## AcMnSi (P63/mmc)
r²SCAN results
formation energy from the elements: -0.45 eV per atom

## LiYCo2Ni2 (Imm2)
r²SCAN results
density: 6.60 g cm⁻³
energy relative to competing phases: 61 meV per atom
E_coh: 4.20 eV per atom
electronic density of states at the Fermi level N(EF): 0.54 per eV per atom